[r2SCAN on HSE06 geometries] w-aluminium nitride, Zr–N defect pair (Zr_{Al}–Nᵢ), q = +1, S = 1/2, approximately C1 symmetry: net spin magnetization summed over all Al sites = 0.06 electrons, net spin magnetization summed over all N sites = 0.95 electrons, net spin magnetization summed over all Zr sites = -0.01 electrons